Calculated properties

compound & space group & case & method & remark & result \\
\hline
BaZn2 intermetallic & C2/c, #15 & - & DFT-r2SCAN & doubtful: it includes the strain energy of another functional's geometry & ΔEf -0.18 eV atom⁻¹ \\
K3Ag2AuAs2 & C2/m & +1.2% biaxial strain in the (001) plane & DFT-PBEsol & - & volume per atom 27.2 Å³ per atom \\